DFT results

Formula, Symmetry, Functional, Remark, Maximum zone-center phonon frequency (no LO-TO splitting) [cm⁻¹]
Cs2CuAuI6, #139, PET-OMAD-S (machine-learned potential), without LO-TO splitting, 261
ordered La3In0.5Ga0.5, #187, PET-MAD-S 1.6 (machine-learned potential), without LO-TO splitting, 127